Computed values

Calculations on ScNi₂Si₂ (I4/mmm) with r2SCAN yield a width of the hyperbolic frequency range of 0.00 eV and an average interband contribution to Im(ε) in the 800–2500 nm range of 30.
Calculations on La₃Pt₂Zn₂Si₄ (Immm) with r2SCAN yield a distance between the nearest platinum and silicon atoms of 2.41 Å, a distance between the nearest zinc and silicon atoms of 2.57 Å, a distance between the nearest lanthanum and platinum atoms of 3.19 Å and a distance between the nearest lanthanum and silicon atoms of 3.22 Å.
Calculations on RuRh₂Ga₃ (P-3m1) with r2SCAN yield an imaginary dielectric function ε2 (interband only) at 0.5 eV of 26, an imaginary dielectric function ε2 (interband only) at 0.75 eV of 17, an imaginary dielectric function ε2 (interband only) at 1 eV of 16, an imaginary dielectric function ε2 (interband only) at 1.25 eV of 17, an imaginary dielectric function ε2 (interband only) at 1.5 eV of 15 and an imaginary dielectric function ε2 (interband only) at 2 eV of 16.
With r2SCAN + SOC, we obtain for Cu₃NbTe₂Se₂ (Cmm2) a hole-band spin splitting of 6 meV, a coefficient α of the SOC-induced valence-band spin splitting of 0.22 eV Å, a spin splitting ΔCB of 0.00 meV and a conduction-band spin-splitting constant α of 0.09 eV Å.
With r2SCAN, we obtain for IrPdAl₄ (C2/m) a mean atoms-in-molecules (AIM) charge on Ir of -4.03 e, a mean atoms-in-molecules (AIM) charge on Pd of -2.47 e and a mean atoms-in-molecules (AIM) charge on Al of 1.62 e.
With r2SCAN + SOC, we obtain for Ag₃BS₃ (C2/c) a hole-band spin splitting of 0.00 meV, a coefficient α of the SOC-induced valence-band spin splitting of 0.00 eV Å, a spin splitting ΔCB of 0.00 meV and a conduction-band spin-splitting constant α of 0.00 eV Å.
With r2SCAN, we obtain for SrBi₂ZrO₆ (R3) an ab-plane effective electron mass of 1.2 m₀ and a me* along c of 0.79 m₀.
Calculations on Tl₃Pu₃HfTe₈ (R-3m) with r2SCAN+rVV10 yield a mean atoms-in-molecules (AIM) basin volume for Tl of 32.5 Å3, a mean atoms-in-molecules (AIM) basin volume for Pu of 23.4 Å3, a mean atoms-in-molecules (AIM) basin volume for Hf of 15.5 Å3 and a mean atoms-in-molecules (AIM) basin volume for Te of 43.9 Å3.